Calculated properties

tetragonal TiCo4Si2 (P42/mnm) was studied in r2SCAN meta-GGA, where its colour CIELAB (L*) equals 82, its colour CIELAB (a*) equals -3, its colour CIELAB (b*) equals 5 and its colour CIELAB (C*) equals 6. CdTl2SnPo4 (I-42m) was studied in r²SCAN+rVV10, where its bulk over shear modulus equals 1.92, its longitudinal sound speed equals 2.23 km/s, its transverse sound speed equals 1.24 km/s, its mean sound speed equals 1.38 km/s, its Debye temperature equals 126 K and its minimum lattice thermal conductivity equals 0.25 W/(m K). tetragonal MnRhSnO6 (P42nm) was studied in r²SCAN+U, where its volume equals 11 Å³ per atom. trigonal SrScZn2Ga2 (P-3m1) was studied in r2SCAN meta-GGA, where its volume equals 21 Å³ per atom.